First-principles data

According to r2SCAN with semicore states, a Zn atom (bonded to 4 O at 1.87 to 2.14 Å) in amorphous InGaZnO4 of low density (5.24 g/cm³) (defect-free, quenched sample 3) (remark: such values missed their lab check; a learned potential made the glass) has a C_Q (e²qQ/h) of ⁶⁷Zn of 30.2 MHz.